Simulation summary

Formula, Symmetry, Case, Theory, Remark, net μ_spin per cell [μB], Maximum local spin moment [μB]
ordered ZnS0.5Se0.5, #115, "neutral zinc-site vacancy (V_Zn), supercell size: 32 atoms", PBE, "doubtful: the moment doesn't fit the electron count, so bands are partly filled on this k-mesh", 0.889, 0.103